Simulation summary

NiSn4Sb5 (Fmmm) was studied in r²SCAN, where its density of states within about 0.4 eV of the Fermi level equals 0.528 states/eV per atom.
Pt2NiTe6 (P-31m) was studied in PBEsol, where its density of states within about 0.4 eV of the Fermi level equals 0.444 states/eV per atom.
Within HSE06, a neutral lanthanum self-interstitial in La2Pt3Zn4In (P-4m2) (30 atoms/cell) is found to have a density of states within about 0.4 eV of the Fermi level of 0.460 states/eV per atom.
Within HSE06, antimony substituting for silicon (site 1 of 2) in Ba2NiSi3 (P-62m) (site fraction 1/18) is found to have a density of states within about 0.4 eV of the Fermi level of 0.281 states/eV per atom.
MnRhCoSi (F-43m) was studied in r²SCAN+rVV10, where its density of states within about 0.4 eV of the Fermi level equals 0.264 states/eV per atom, its spin polarisation near the Fermi level equals 87.68 % and its largest spin moment on one atom equals 3.534 μB.
Within PBEsol, Cd2Pb2P3Sb (C2) is found to have a density of states within about 0.4 eV of the Fermi level of 0.117 states/eV per atom.
Within r²SCAN-L, nitrogen substituting for carbon in Zr3V3C (Fd-3m) (site fraction 1/4) is found to have a density of states within about 0.4 eV of the Fermi level of 1.279 states/eV per atom.
Within r²SCAN, Ti2TaCo7Pt2 (P2/m) is found to have a density of states within about 0.4 eV of the Fermi level of 0.810 states/eV per atom.
Within BEEF-vdW, Ni2InSn3 (P42/mcm) is found to have a density of states within about 0.4 eV of the Fermi level of 0.372 states/eV per atom.
Sr2AlInBi4 (Pmma) was studied in PBEsol, where its density of states within about 0.4 eV of the Fermi level equals 0.462 states/eV per atom.
Lead substituting for zirconium (next to 6 N) in HfZr3CN3 (P4mm) (site fraction 1/12) was studied in HSE06, where its density of states within about 0.4 eV of the Fermi level equals 0.228 states/eV per atom.
Tin substituting for zinc in Mg6IrZn (I4/mmm) (site fraction 1/9) was studied in HSE06, where its density of states within about 0.4 eV of the Fermi level equals 0.264 states/eV per atom.